Simulation summary

## Sr₄MgTe₅ in R3̄m
GAM results
harmonic average of the effective mass of holes over crystal directions: 0.399 m_0

## calcium selenate in I4̄
LDA results
remark: doubtful
harmonic average of the effective mass of holes over crystal directions: 6.154 m_0

## Te₄AsP₃Se₂ in Cm
r²SCAN+D3(BJ) results
harmonic average of the effective mass of holes over crystal directions: 0.224 m_0
maximum zone-centre vibrational frequency of the computational cell: 309.7 cm^-1

## Na₂CdGeSe₃S in Cm
LDA results
harmonic average of the effective mass of holes over crystal directions: 0.785 m_0